Calculated properties

Q: What does r²SCAN+rVV10 give for SiHCl3 on OH/H-terminated Ge(100)-(2×1), one of each per dimer, with the OH groups all on one side of the dimer row (undissociated, 0.78 molecules/nm²) (remark: at best metastable, as a reacted form is lower in r2SCAN+rVV10)?
A: The d_min(Si_ads-O_surf) is 1.94 angstrom, the O-H(surf)···Cl hydrogen bond length (shortest, H···Cl) is 2.58 angstrom, the maximum change in Si–Cl bond length upon adsorption is 0.100 angstrom and the maximum change in Si–H bond length upon adsorption is 0.005 angstrom.

Q: What does r²SCAN with HSE06 band edges give for substitutional ruthenium on the zirconium site in PZT 50/50 in R3m (dopant-favourable growth limit, (Δμ_Ru, Δμ_Zr) = (0, -7.58) eV with respect to the elements) (remark: not converged with the cell's size; not checked against measurements)?
A: The E_form at the VBM (q = -3) is 9.06 eV.

Q: What does rev-vdW-DF2 give for the band of the scissor of NH2 bonded to Hf and N (mixed with the scissor of NH2 bonded to Hf and Si; one mode per cell) at the reacting site after the step N-HfCl3* + N2H4 → N-HfCl2(NHNH2)* + HCl (earlier: HfCl4 binds at N-H and loses Cl as HCl) on β-phase Si3N4 (0001) surface with areal densities of 6.0 NH2/nm² and 6.0 NH/nm² (cell area 1.5 nm²) (remark: such values missed their lab check in r2SCAN+rVV10; the product may have lower forms)?
A: The harmonic wavenumber is 1573 cm^-1.

Task: estimate the LAK with a full core hole on r²SCAN geometries result for an O atom (neighbours Zn at 1.89 Å (which has 3 O), In at 2.20 Å (6 O), In at 2.23 Å (6 O), In at 2.25 Å (6 O)) in In-Ga-Zn oxide (amorphous, 3:1:1 metal atomic ratio) (melt-quench model no. 5, without defects, 1 eV smearing, energy calibration from the experimental ZnO peak position) (remark: such values missed their lab check; a learned potential made the glass).
Answer: oxygen K-edge XAS onset (0.25 Mb cross-section threshold) 532.20 eV, normalized first moment of the O K-edge XAS spectrum over 528–548 eV 537.79 eV, O K-edge XAS peak position (1st of 2 peaks) 534.3 eV and E_peak (O K-edge XAS, 2nd of 2 peaks) 538.5 eV

Q: What does r²SCAN+rVV10 give for the reaction Ge-Se + H2O → Ge-OH + H-Se of one molecule with one Ge-Se bond in amorphous GeSe2 network (at the top of the barrier, for one 2.41 Å bond picked for a low TS, first shell of attacked Ge: 4 Se, of leaving Se: 2 Ge, angle at that Se: 108°) (remark: a learned potential made the glass; the highest of 2 saddles)?
A: The magnitude of the imaginary frequency with all other glass atoms fixed is 104 cm^-1, the d(Ge–Se) between the attacked and leaving atoms is 3.20 angstrom, the Ge–O_mol distance at the attacked Ge is 2.08 angstrom, the distance between the attacking molecule's oxygen and the transferring hydrogen is 1.00 angstrom and the distance of the transferred hydrogen atom from the leaving selenium atom is 2.35 angstrom.

Task: estimate the r2SCAN result for the Cu-C pair (Cu on Ru's site and interstitial C) in Ru in P63/mmc (96-site supercell) (remark: not checked against measurements).
Answer: binding energy Eb in the most energetically favorable arrangement identified (positive values indicate attraction) 0.205 eV

Q: What does r²SCAN on HSE06 geometries give for the carbon–calcium complex (C_O–Ca_Ga) in monoclinic gallium(III) oxide (charge state 0, S = 1/2, at the O site coordinated by 3 Ga (mean bond length 1.91 Å) and the Ga site coordinated by 6 O (mean bond length 2.00 Å), approximately C1 symmetry)?
A: The net spin magnetization summed over all C sites is 0.71 electrons, the net spin magnetization summed over all Ca sites is 0.04 electrons, the net spin magnetization summed over all Ga sites is 0.03 electrons and the net spin magnetization summed over all O sites is 0.22 electrons.

Task: estimate the PBEsol on HSE06 geometries result for vanadium (V, which isn't a vacancy) on Si's site next to interstitial F in 4H-SiC in P63mc (4H polytype, charge -1, spin 1/2, on the hexagonal site of Si, about Cs symmetry, nucleus: Si with 4 C at 1.89 to 1.91 Å, 3.11 Å from the atom with the most spin, mean of 2 alike) (remark: a mean over unlike nuclei or directions).
Answer: net spin within the atom's Voronoi cell 0.007 electrons

Task: estimate the HSE06 on r²SCAN geometries result for an O atom (bonded to 3 In and 1 Zn; 2.68 Å from the defect) at interstitial H (charge -1; as a hydroxyl; nearest metals In at 2.4 Å, In at 2.5 Å, In at 2.6 Å, Zn at 2.6 Å and In at 2.9 Å) in amorphous indium-zinc oxide (2:1 In:Zn) (remark: such values missed their lab check; a learned potential made the glass; the structure isn't a minimum in HSE06; it may ionize in a larger cell; metals trap two of the electrons, and in HSE06 such forms are almost never as stable as charge +1; includes a lasting rearrangement of the glass; the sign means little, as η is near 1).
Answer: NQCC C_Q for ¹⁷O -3.08 MHz

Task: estimate the PBE0-D3(BJ)/SMD//B3LYP-D4 result for the reaction H2O2 + GeH(GeH3)(SiH3)2 → H2O + Ge(OH)(GeH3)(SiH3)2 in aqueous solution (solutes in molecular (undissociated) form, 1 M in pure water, implicit solvation only) (remark: checked against only a few measurements).
Answer: change in Gibbs energy on reaction at 25 °C -339.3 kJ mol⁻¹

Task: estimate the r²SCAN+rVV10 result for the removal of one surface atom as GeH4(g) on pristine p(2×2)-reconstructed Si0.5Ge0.5(100) slab with tilted dimers after H adsorption at 3.3 per nm² (1.23 nm² surface cell) (remark: not checked against measurements; an upper bound; one random arrangement of the alloy).
Answer: energy of removal at the most favourable site found, using surface ligands where any are needed 5.20 eV

Q: What does RPBE give for a single In adatom on Zr(0001) (remark: the same calculation in r2SCAN+rVV10 missed its lab check on barriers; the program warned about an electronic state; the slab's magnetism may be an artefact)?
A: The activation energy for adatom hopping along the easiest direction is 0.087 eV.